Computed values

| Formula | Space group | Theory | Remark | Formation energy [eV per atom] | experiment |
|---|---|---|---|---|---|
| Mg2ZnGe2O7 | P-42_1m, #113 | MS2 | doubtful: it includes the strain energy of another functional's geometry | -1.9 | - |
| Ti2Fe2Rh2InAl | P-4m2, #115 | AM05 | doubtful: it includes the strain energy of another functional's geometry | -0.6 | - |
| In2CoNi9 | P4/mmm, #123 | r2SCAN meta-GGA | - | 0.0 | - |
| K5CuAs2 | R-3m, #166 | DFT (PBEsol) | - | -0.3 | - |
| MnTiCu | P4/nmm, #129 | DFT (PBEsol) | - | 0.0 | - |
| Ta3Cu5 | Cmmm, #65 | PET-OMat-S (machine-learned potential) | doubtful: it relaxed to a cell whose proportions differ from the given one's by over 8% | 0.2 | - |
| CoNi4Si10 | C2/m, #12 | r2SCAN meta-GGA | - | -0.4 | - |
| La2Cu2Au3 | C2/m, #12 | vdW-DF2 | doubtful: it includes the strain energy of another functional's geometry | -0.5 | - |
| GeSnO2I2 | P4mm | r2SCAN meta-GGA | doubtful: it includes the strain energy of another functional's geometry | -0.9 | - |
| FeRhAl2 | P4/mmm, #123 | HSE06 hybrid DFT | doubtful: it includes the strain energy of another functional's geometry | -0.6 | - |
| AgAu3Al4O8 | R-3m | r²SCAN+D4 | - | -2.2 | - |
| SiSn | Fm-3m, #225 | r2SCAN meta-GGA | - | 0.4 | - |
| Ag2SnTiTe4 | Fmm2, #42 | r2SCAN meta-GGA | - | -0.3 | - |
| Ba2NiP2 | I4/mmm, #139 | DFT (PBEsol) | - | -0.6 | - |
| BaSbO3 | C2/m | rSCAN | doubtful: it includes the strain energy of another functional's geometry | -2.3 | - |
| ZrRuOsAl | F-43m, #216 | HSE06 hybrid DFT | - | -0.7 | - |
| AgSn2Se3 | C2/c | MACE-MPA-0 (machine-learned potential) | - | -0.3 | - |
| Zn3FeS4 | I-42m, #121 | r2SCAN meta-GGA | - | -0.8 | - |
| NiRh2Cu5 | Pmmm, #47 | DFT (PBEsol) | - | 0.1 | - |
| In2Te3 (indium(III) telluride) | P3m1, #156 | r²SCAN+rVV10 | - | -0.2 | In2Te3 (F-43m): formation enthalpy -45.8 kcal/mol (298 K) |
| Cd3Zn2S4Se | Imm2 | r2SCAN meta-GGA | - | -0.6 | - |
| Y4Al3GaO12 | P-1, #2 | mBEEF | doubtful: it includes the strain energy of another functional's geometry | -3.5 | - |
| Zn8SeTe7 | R3m, #160 | HSE06 hybrid DFT | doubtful: it includes the strain energy of another functional's geometry | -0.6 | - |
| Zr2Ru3NiSi2Ge | Amm2, #38 | vdW-DF2 | doubtful: it includes the strain energy of another functional's geometry | -0.4 | - |
| CsMg2Cd2As3 | Pmmm, #47 | DFT (PBEsol) | - | -0.5 | - |
| InGa6P3As4 | R3m, #160 | BEEF-vdW | doubtful: it includes the strain energy of another functional's geometry | -0.3 | - |
| SnGeC10 | P3m1, #156 | r2SCAN meta-GGA | - | 0.9 | - |
| Ga4P3F3 | Cm, #8 | WC | - | -1.3 | - |
| SrIr2In9 | P6/mmm, #191 | TM | doubtful: it includes the strain energy of another functional's geometry | -0.3 | - |
| Pt2SiSn | Fdd2, #43 | HSE06 hybrid DFT | - | -0.7 | - |
| Au6In2Bi | C2/m, #12 | HSE06 hybrid DFT | - | -0.1 | - |
| Ge2H4O2SSe | Pc, #7 | optB88-vdW | doubtful: it includes the strain energy of another functional's geometry | -0.3 | - |